DFT results

Ge2Si5C(010) slab (space group No. 8), 9.2 Å thick by GGA-PBEsol → electron affinity 4.63 eV
Fe2Co (space group No. 164) by PBEsol+SOC → density of states within about 0.4 eV of the Fermi level 0.854 states/eV per atom, largest spin moment on one atom 2.500 μB, largest orbital moment on one atom, in size 0.083 μB
ZrNbSnS6 (space group No. 156), As_S defect (site 5 of 6), 1 out of 24 by PET-OMAD-S (machine-learned potential) (remark: doubtful: it includes the strain energy of another functional's geometry) → substitution energy 1.82 eV
CaMn2NAs (space group No. 63), neutral V_N defect, 30-atom simulation cell by r2SCAN+rVV10 (remark: doubtful) → net spin moment of the cell 0.001 μB, largest spin moment on one atom 4.156 μB
MgCuP(11-20) slab (space group No. 186), 11.8 Å thick by sX-LDA → ionization potential 4.10 eV
YLuW2N6 (space group No. 15) by rSCAN (remark: doubtful: it includes the strain energy of another functional's geometry) → energy of formation -1.20 eV per atom
SrCd6Zn4 (space group P-6m2) by GGA-PBEsol → bulk modulus 61 GPa
CaNb2Ir2 (space group No. 139), neutral V_Ir defect, 25-atom simulation cell by HSE → density of states within about 0.4 eV of the Fermi level 0.425 states/eV per atom
reidite (ZrSiO4) (space group I41/a) by DFT-LDA → computed widest gap near the Fermi level 4.092 eV, computed gap between filled and empty levels 4.092 eV [measured: ZrSiO4 (phase not stated): band gap 6.5 eV (approximate)]
Cd5STe4(100) slab (space group No. 119), 4.5 Å thick by HSE → surface energy 0.20 J/m²
Sr3Pd2Sn3(010) slab (space group No. 12), 7.0 Å thick by r²SCAN → work function 3.62 eV
CuAu-ordered CuInS2 (space group P-4m2), Ge substituting for In, 1 in 8 by r2SCAN+rVV10 → computed gap between filled and empty levels 0.000 eV
Cd4OF6 (space group No. 137), H_F defect (site 1 of 2), 1 out of 24 by r2SCAN+rVV10 → substitution energy 4.25 eV
PbC2N2S2 (space group C2/c), neutral C vacancy, 28-atom cell by TASK → net spin moment of the cell 1.999 μB, largest spin moment on one atom 0.622 μB
cobalt monogermanide (CoGe) (space group No. 62), (001) surface plane, 6.0 Å thick by HSE → work function 4.63 eV
CsAlH2 (space group No. 63) by r2SCAN+SOC → mean electron mass 0.30 electron masses